{"formula": "thermal ALD of NiAl on Al-terminated NiAl(100) from Ni(Me-amd)2, then Al(C2H5)3", "case": "doses: 10 Pa for 2 s then 100 Pa for 10 s, with 5 s purges, Me-amd: N,N'-dimethylacetamidinate", "xc": "a mean-field microkinetic model on rev-vdW-DF2 (worse than guessing on published processes)", "remark": "this model missed its lab check; growth from the precursor alone may be false; the precursor already loosens a ligand as it lands; the model has no sink for the precursor's carbon, so any that stays limits growth; by-products leave only because the model's crowding weakens their binding; unlimited, CVD-like growth from an endless supply of gas, with solid C favoured; the co-reactant alone keeps depositing its own metal", "net Al atom uptake per ALD cycle at 100 °C [atoms/nm²]": 10, "net Ni atom uptake per ALD cycle at 100 °C [atoms/nm²]": 10}